Calculated properties

According to hybrid DFT (HSE06), rhombohedral ordered HfGa0.5Al1.5 [R-3m, No. 166] has a wavenumber of the lowest-lying optical phonon at the Brillouin zone centre (negative if imaginary) of 109.0 1/cm.
At the PET-OMat-S (machine-learned potential) level, tetragonal Zr2VSb [P4/mmm, No. 123] shows a wavenumber of the lowest-lying optical phonon at the Brillouin zone centre (negative if imaginary) of 120.2 1/cm.
According to DFT-PBEsol, tetragonal SrAgAs [I41md, No. 109] has a wavenumber of the lowest-lying optical phonon at the Brillouin zone centre (negative if imaginary) of 58.07 1/cm.
At the MACE-MPA-0 (machine-learned potential) level, tetragonal Hf4MoCN4 [I4mm, No. 107] shows a wavenumber of the lowest-lying optical phonon at the Brillouin zone centre (negative if imaginary) of 73.51 1/cm.
According to MACE-MPA-0 (machine-learned potential), Sr3Sb2P [P-62m] has a wavenumber of the lowest-lying optical phonon at the Brillouin zone centre (negative if imaginary) of 61.39 1/cm.
According to EAM (force field), cubic Ti6PdPt [Pm-3, No. 200] has a wavenumber of the lowest-lying optical phonon at the Brillouin zone centre (negative if imaginary) of 76.14 1/cm.
At the DFT-PBEsol level, tetragonal ZrPd [P4/nmm, No. 129] shows a wavenumber of the lowest-lying optical phonon at the Brillouin zone centre (negative if imaginary) of 110.8 1/cm.
At the DFT-PBEsol level, rhombohedral CsIO3 [R3m, No. 160] ((0001) biaxial strain, ε = -0.8%) shows a wavenumber of the lowest-lying optical phonon at the Brillouin zone centre (negative if imaginary) of 82.23 1/cm.